polar Pca2₁ orthorhombic ZrO2, -1% biaxial strain relative to the polar phase's (011) plane, lowest-energy orientation for this phase; r2SCAN+rVV10 (remark: not checked against measurements); relative energy with respect to the ferroelectric Pca2_1 film 0.0 meV per formula unit
gaseous SiCl3(hfac), name: trichloro(hexafluoroacetylacetonato)silane; G0W0@ωB97X-D3(BJ)//ωB97X-D3(BJ) (remark: not checked against measurements); E_B of occupied level 29 (numbered from the HOMO, degenerate levels grouped) 25.8 eV; E_B of occupied level 30 (numbered from the HOMO, degenerate levels grouped) 26.2 eV; E_B of occupied level 31 (numbered from the HOMO, degenerate levels grouped) 27.0 eV; E_B of occupied level 32 (numbered from the HOMO, degenerate levels grouped) 33.7 eV; E_B of occupied level 33 (numbered from the HOMO, degenerate levels grouped) 38.7 eV
gas-phase dissociation Co(C2Me2)(CO)2(NO) → Co(CO)2(NO) + MeC≡CMe, C2Me2: 2-butyne; r2SCAN-D4//ωB97X-D3(BJ) (remark: not checked against measurements); ΔE_diss(0 K) 1.26 eV
Al-terminated Al3Ti(110) with C at the transition state for inward diffusion, C areal density 1.4 nm⁻², path endpoints: lowest-energy sites on the surface and up to 2.15 Å below it; rev-vdW-DF2; smaller of the two carbon normal-mode frequencies transverse to the reaction path with the host immobilized 493 1/cm; vibrational wavenumber of C in the frozen host (upper of two modes normal to the path) 606 1/cm
O vacancy with 2 N in place of 2 O beside it near the interface of monoclinic HfO2(001) on amorphous SiO2, 0.7 Å from interface 1 in m-HfO2; hybrid DFT (HSE06) (remark: one site in one model; the defect moves or rebonds away from this site; includes a wider rearrangement of the stack; this method missed its lab check); trap energy above the monoclinic HfO2 valence band, -1/-2 transition 4.88 eV
4-atom Sb cluster on the bare InP(110) surface, lowest-lying isomer found, unreacted with the support; DFT-PBEsol (remark: the same calculation in r2SCAN+rVV10 missed its lab check); average adatom–adatom binding energy per atom of the cluster, isolated-adatom reference (positive = attractive) 0.83 eV; detachment energy of one atom to an isolated adatom 1.61 eV; E_bind per atom, free-atom reference (positive = stable) 3.08 eV; energy to split into supported clusters of 2 and 2 atoms 1.65 eV
hydroxylated (001) face of monoclinic-phase HfO2 bearing 7.6 bridging OH groups per square nanometer, surface O atom (bonded to 2 Hf, and to Al of the adsorbate; 0.2 Å below the adsorbate-free surface's top heavy atom) beside the adsorbed product of the step O-H* + AlCl3 → O-AlCl2* + HCl, adsorbed at a surface density of 0.95 × 10¹⁴ per cm²; r2SCAN+rVV10 (remark: the product may have lower forms); minimum bond distance r_min(O–Hf) 2.04 Å; longest O-Hf bond distance 2.15 Å; r(O_surf–Al_ads) 1.81 Å
rock-salt magnesium oxide, F–Ti complex (F_O–Ti_Mg), net charge 0, electron spin 3/2, roughly Cs local symmetry; PBEsol on HSE06 geometries; net spin magnetization summed over all F sites 0.11 electrons; net spin magnetization summed over all Mg sites 0.43 electrons; net spin magnetization summed over all O sites 0.48 electrons; net spin magnetization summed over all Ti sites 1.98 electrons
one He atom on free-standing monolayer 1H-WS2 with a vacancy of one W and three of its S neighbours (cut from the upper face), at the penetration transition state; r2SCAN+rVV10 (remark: the defect has reconstructed, with an atom moved to another site); max. harmonic vib. freq. of the guest (frozen host) 702 1/cm; wavenumber of the guest's 2nd highest vibration in the harmonic approximation (sheet immobilised) 493 1/cm; ν‡ along the reaction coordinate (sheet held fixed) 286 1/cm
polar orthorhombic ZrO2 (S.G. 29, Pca21), 3.12% O site vacancies, uncompensated, (111) orientation, +2% equibiaxial strain, Zr32O62 simulation cell, homogeneous switching through the tetragonal (T) phase; r2SCAN+rVV10; mean anion–cation relative displacement 0.563 Å; path-averaged Z* per anion -1.96 e
antipolar orthorhombic (Pbca) Hf0.5Zr0.5O2 with Zn on 6.25% of the cation sites and W on 6.25% of the cation sites, stress-free, one quasi-random Hf14Zr14Zn2W2O64 cell; r2SCAN+rVV10 (remark: not checked against measurements); smallest of the three pseudocubic lattice parameters 4.992 Å; intermediate pseudocubic lattice parameter 5.055 Å; longest pseudocubic lattice parameter 5.217 Å
non-crystalline In–Ga–Zn oxide with [In]:[Ga]:[Zn] = 1:3:2, Ga atom (bonded to 4 O; 3.30 Å from the defect) at an O vacancy with one H 3.8 Å away (charge -1; as H on metal; the missing O was bonded to 3 Ga; the metals nearest to the vacant site are Ga at 1.4 Å, In at 2.1 Å, Zn at 2.4 Å, Ga at 3.3 Å and Ga at 3.4 Å); DFT (r2SCAN) (remark: not checked against measurements; a learned potential made the glass; metals trap two of the electrons, and in HSE06 such forms are almost never as stable as charge +1; without the cell's charged background, about 0.2 eV higher per unit of positive charge; with the core hole its sign may differ); ΔE_B(Ga 1s, initial state) with respect to the pristine-film Ga average -0.15 eV; initial-state gallium 1s core-electron binding energy minus that of the same atom without the defect -0.09 eV
amorphous InZnO_x (In/Zn = 5/1), In atom (with a share of the trapped electrons; neighbours O at 2.04, 2.13, 2.16 and 2.38 Å; nearest metal In at 2.83 Å; 2.45 Å from the defect) at interstitial H (charge -1; as a hydroxyl; nearest metals In at 2.4 Å, Zn at 2.5 Å, In at 2.7 Å, In at 2.9 Å and In at 2.9 Å); r2SCAN ΔSCF (remark: not checked against measurements; a learned potential made the glass; it may ionize in a larger cell; metals trap two of the electrons, and in HSE06 such forms are almost never as stable as charge +1; without the cell's charged background, about 0.2 eV higher per unit of positive charge); In 3d binding energy relative to the average for indium in the defect-free film -0.47 eV
aluminum nitride (AlN) (P63mc), wurtzite phase, under uniaxial compressive stress in the [2-1-10] direction; DFT (r2SCAN) (remark: past the first instability in r2SCAN); lateral strain ε_lat normal to the plane containing the load axis and [0001] at 14% longitudinal compressive strain 3.5 %
4H-silicon carbide, B–B complex (B_C–B_C), 4H polytype, charge 0, on the C site with 4 Si at 1.89 Å, atom: C with 4 Si at 1.89 to 1.91 Å, 3.2 Å from the defect; r2SCAN ΔSCF (remark: such values missed their lab check); ΔE_B(C 1s) relative to the same site in the perfect lattice 0.12 eV; C 1s core-level shift with respect to the site-averaged pristine bulk value 0.15 eV; initial-state term of ΔE_B(C 1s) (defective minus perfect crystal, same site) 0.30 eV; ΔE_B(C 1s) due to final-state effects (vs. the same site in the pristine host) -0.18 eV
breakdown of surface-bound Al(CH3)3 to adsorbed Al(CH3)2 and CH3 fragments on Al-terminated θ-CuAl2(001) precovered with 6.8 × 10¹⁴ I atoms/cm², 1.46 nm² surface supercell; rev-vdW-DF2 (remark: this method missed its lab check on clean surfaces' barriers; the surface itself rearranges; the layer rearranges into a higher form than its reference, and a lower one may exist; only an estimate, as no saddle converged); reaction barrier measured from the adsorbed reactant 0.75 eV; activation barrier for the back reaction starting from separately adsorbed products 0.79 eV
rhombohedral lanthanum aluminate, Al vacancy (V_Al), total magnetic moment 1 μB for q = -2 and 0 μB for q = -3; HISS (remark: one charge is never the lowest (negative U); such barriers missed their lab check, and real ones can be far lower); height of the crossing point above the initial-state minimum in the configuration coordinate diagram, electron capture at q = -2 1.41 eV
gaseous WO2(OMe)2, name: dimethoxodioxotungsten; binary-encounter-Bethe (BEB) theory on G0W0 levels//ωB97X-D3(BJ) (remark: not checked against measurements); σ_ion (total, electron impact, 12 eV) 0.188 Å²; σ_ion (total, electron impact, 15 eV) 1.60 Å²; σ_ion (total, electron impact, 20 eV) 4.96 Å²; σ_ion (total, electron impact, 30 eV) 10.2 Å²; σ_ion (total, electron impact, 50 eV) 15.1 Å²; σ_ion (total, electron impact, 70 eV) 16.6 Å²
amorphous InZnO_x (In/Zn = 1/2), O atom (bonded to 1 In and 3 Zn; 3.53 Å from the defect) (the lower in coupling of 2 such) at an O vacancy holding one H (charge +1; as H on metal; the missing O was bonded to 4 Zn; nearest metals Zn at 1.9 Å, Zn at 1.9 Å, Zn at 2.4 Å, Zn at 3.1 Å and Zn at 3.2 Å); HSE06 on r2SCAN geometries (remark: such values missed their lab check; a learned potential made the glass); ¹⁷O QCC (C_Q) -1.43 MHz
substitutional Al_Zr defect at the (100) 180° domain wall of Pca2_1 ZrO2, unflipped tetragonal distortion, zero polar-layer shift across the wall, q = -1, defect at x = 0, y = 0, z = 0 of the nonpolar parent cell, areal density 1/(51 Å²) on the wall; r2SCAN+rVV10; shortest bond distance around Al at the energetically preferred domain-wall site 1.83 Å; net Bader charge of Al at its preferred position at the wall 2.59 e; shortest aluminum bond in the energetically preferred domain 1.89 Å; Al Bader charge in the more stable domain 2.59 e
amorphous InGaO_x (In/Ga = 1/5), O atom (bonded to 3 Ga; 3.15 Å from the defect) at an O vacancy holding one H (charge -1; as H on metal; the missing O was bonded to 1 In and 2 Ga; nearest metals Ga at 1.4 Å, Ga at 1.6 Å, In at 2.4 Å, Ga at 2.8 Å and Ga at 3.4 Å); DFT (r2SCAN) (remark: such values missed their lab check; a learned potential made the glass; metals trap two of the electrons, and in HSE06 such forms are almost never as stable as charge +1); ¹⁷O QCC (C_Q) 4.45 MHz; η_Q 0.11
reaction H2* → 2 H* on Al-terminated γ-TiAl(110) precovered with 13.9 N per nm², 1.37 nm² surface supercell; harmonic transition-state theory on rev-vdW-DF2 (remark: this method missed its lab check on clean surfaces' barriers; the surface itself rearranges; the layer rearranges into a lower form than its reference; an adsorbed state may be short-lived; the layer has a lower arrangement that the search missed; counts from the reactant's rearranged layer; the top may be too high, as its layer is in a higher form than the reactant's; may include a further rebuilding of the surface; a lower path may have been missed); log10 of the forward rate constant in s⁻¹ at 200 °C 7.6; log10 of the forward rate constant in s⁻¹ at 300 °C 8.5; log10 of the forward rate constant in s⁻¹ at 400 °C 9.0
SiO2(101) (α-cristobalite, single SiOH: 4.9 nm⁻²), N atom (in C6H18N3Ta; bonded to 2 C and Ta; one of 3 alike) of the adsorbed product of the step O-Ta(NMe2)4* + H → O-Ta(NMe2)3* + HNMe2 (earlier: Ta(NMe2)5 binds at O-H and loses NMe2 as HNMe2), adsorbed at a surface density of 0.61 × 10¹⁴ per cm²; HSE06 ΔSCF on r2SCAN+rVV10 geometries (remark: not checked against measurements; the product may have lower forms); ΔBE(N 1s) referenced to N with 2 C neighbors and one Ta neighbor in gaseous Ta(NMe2)5, 5-atom average 0.85 eV
bare RuAl(110), ordered monolayer of the sulfonic acid C18H38O3S (R-SO3H → RSO3* + ½ H2, R = octadecyl); BEEF-vdW on rev-vdW-DF2 geometries (remark: not checked against measurements; r2SCAN+rVV10's magnetism here may be an artefact; a small difference, which magnifies errors); ΔE_rxn per additional molecule for a coverage change from 3.19 to 3.99 nm⁻² (exothermic if negative) -1.8 eV